NbSSe (P6_3mc, no. 186), 2D sheet, 1L
functional: DFT (LDA)
remark: doubtful
WF: 5.88 eV